BeCu2BrCl3 in Cm by r2SCAN meta-GGA => electron effective mass 0.35 electron masses
Be2SnGeP4 in I-4 by r2SCAN meta-GGA => electron effective mass 0.35 electron masses
CaZn7S5Se3 in P3m1 by r²SCAN+rVV10 => electron effective mass 0.21 electron masses
ZrTeSe4 in C2/m by HSE06+D3(BJ) => electron effective mass 0.16 electron masses
Ga4Al3P4As3 in R3m by GGA-PBEsol (remark: doubtful) => electron effective mass 0.14 electron masses
Ga3AlPSb3 in Cm by mBEEF (remark: doubtful) => electron effective mass 0.19 electron masses
Ga4Sn2TeS in I-4 by HSEsol+SOC => electron effective mass 0.05 electron masses
Pb3S2Se in C2/c by r²SCAN+rVV10 (remark: doubtful) => electron effective mass 0.16 electron masses
Mg3BN3 in P4/mmm by r2SCAN meta-GGA => electron effective mass 0.30 electron masses
Cd2Be4SOTe4 in C2 by GGA-PBEsol => electron effective mass 0.20 electron masses
GaBr2I in C2/m by rVV10 => electron effective mass 0.42 electron masses
CsRbK2Se2 in P4mm by r²SCAN+D3(BJ) => electron effective mass 0.30 electron masses
BeZnS2 in I-42d by r²SCAN-L => electron effective mass 0.41 electron masses
ZnGa2Se2S2 in C2 by GGA-PBEsol => electron effective mass 0.16 electron masses
ScGaAl2N4 in P2/m by TM => electron effective mass 0.31 electron masses
GaAlB2N4 in Amm2 by TASK (remark: doubtful) => electron effective mass 0.47 electron masses
In2Ga2SeS3 in Pm by GGA-PBEsol => electron effective mass 0.36 electron masses
PoGa2S4 in I4/m by GGA-PBEsol => electron effective mass 0.31 electron masses
K2CdSiO4 in I-4 by r2SCAN meta-GGA => electron effective mass 0.47 electron masses
In3Al3As5Sb in Cm by optB88-vdW => electron effective mass 0.04 electron masses
Ba3Cd3SbAs2H3 in R3 by TM => electron effective mass 0.25 electron masses
Ca3AlGa2Si2NbO14 in C2 by GGA-PBEsol => electron effective mass 1.44 electron masses
Ge4S2SeTe in R3m by HSE06 hybrid DFT (remark: doubtful: the gap is so narrow that the bands may be inverted) => electron effective mass 0.09 electron masses
KNaTeBr2Cl4 in C2 by r²SCAN+D3(BJ)-ATM => electron effective mass 1.05 electron masses